First-principles data

Within HSE12, a (100) slab of Au1 Hf2 Rh2 (P4/mbm, no. 127) (film 11.0 angstroms in thickness) (remark: doubtful) is found to have an average DOS within approximately ±0.2 eV of the Fermi level of 0.370 states/eV per atom.
A (101) slab of Ir4 Mo5 Ni1 (P4/mmm, no. 123) (film 10.8 angstroms in thickness) was studied in HISS, where its average DOS within approximately ±0.2 eV of the Fermi level equals 0.557 states/eV per atom.